Simulation summary

Cu₄InBi (P-6m2), 8 GPa by PBE -> average DOS within approximately ±0.2 eV of the Fermi level 0.320 states/eV per atom
Nb₄CN₃ (P3m1), -2.25% biaxial (0001) strain at constant perpendicular cell length by r2SCAN -> average DOS within approximately ±0.2 eV of the Fermi level 0.308 states/eV per atom, strain energy 20.60 meV/atom, half-trace of the in-plane stress tensor (compression negative) -11.11 GPa
ordered Zr₀.₅Ti₀.₅N (P4/mmm), +1% biaxial (110) strain at constant perpendicular cell length by PBEsol -> average DOS within approximately ±0.2 eV of the Fermi level 0.417 states/eV per atom, Fermi velocity averaged over the Fermi surface 7.316 10⁵ m/s, strain energy 4.424 meV/atom, half-trace of the in-plane stress tensor (compression negative) 6.719 GPa
FeNiBP (Pm), 4 GPa by LDA -> average DOS within approximately ±0.2 eV of the Fermi level 0.571 states/eV per atom
CaGa₂Al₂ (Imm2) by PBEsol -> average DOS within approximately ±0.2 eV of the Fermi level 0.267 states/eV per atom
Ba₂TiMnSb₄ (I-4m2), under +2.25% shear between [110] and [001] by PBE (remark: doubtful) -> average DOS within approximately ±0.2 eV of the Fermi level 0.523 states/eV per atom, spin polarisation in the vicinity of the Fermi level -79.69 %, largest on-site spin moment 3.616 Bohr magnetons, strain energy 1.200 meV/atom, shear stress σs 0.558 GPa
fcc titanium by PBE -> average DOS within approximately ±0.2 eV of the Fermi level 1.729 states/eV per atom, Fermi velocity averaged over the Fermi surface 3.366 10⁵ m/s, Voigt–Reuss–Hill shear modulus 37.05 GPa, VRH Young's modulus 99.68 GPa, C11 132.1 GPa, C12 95.07 GPa [lab value: Ti (P63/mmc): Young's modulus = 110 GPa (annealed); Ti (phase not stated): shear modulus = 44 GPa (listed as C44 of isotropic polycrystal)]
Ta₂WMoP₄ (Pmm2), ε = +1% along [100], all other strain components zero by r2SCAN -> average DOS within approximately ±0.2 eV of the Fermi level 0.436 states/eV per atom, strain energy 1.471 meV/atom, longitudinal stress in uniaxial tension (+) or compression (−) 3.170 GPa
MAX-phase Ti₂CGe, ε = +3% along [0001], all other strain components zero by LDA (remark: doubtful) -> average DOS within approximately ±0.2 eV of the Fermi level 0.427 states/eV per atom
SiSn (Fm-3m) by revTPSS -> average DOS within approximately ±0.2 eV of the Fermi level 0.527 states/eV per atom, Fermi velocity averaged over the Fermi surface 12.95 10⁵ m/s
rhombohedral Sb (R-3m), at 1.5 GPa by r2SCAN (remark: doubtful: the k-mesh, or the interpolation on it, may be too coarse) -> average DOS within approximately ±0.2 eV of the Fermi level 0.059 states/eV per atom
PtNiGe₂ (Pmc2₁), uniaxial strain ε = -2% along [001] by PBEsol -> average DOS within approximately ±0.2 eV of the Fermi level 0.319 states/eV per atom